Computed values

crystal & space group & method & result \\
\hline
ZnPbTe2 & No. 166 & SCAN & density of states within about 0.2 eV of the Fermi energy 0.147 states/eV per atom \\
Hf2PbCaO6 & No. 123 & SevenNet-0 (machine-learned potential) & elastic stiffness constant C44 61.11 GPa; polycrystalline Poisson's ratio ν (Hill average) 0.288; longitudinal wave speed c_L in a polycrystal 5.784 km s⁻¹; S-wave velocity of the polycrystalline material 3.157 km s⁻¹; Debye temperature derived from elastic moduli 434.3 K \\
FePtPdNi & P2/m & PBE & density of states within about 0.2 eV of the Fermi energy 1.119 states/eV per atom; average electron speed at the Fermi level 2.814 10⁵ m/s; spin polarization near the Fermi level -66.84 %; maximum site-projected spin moment 3.171 Bohr magnetons \\
ZnCa4O5 & No. 139 & rigid-ion Morse (force field) & volume 12.9 A^3/atom \\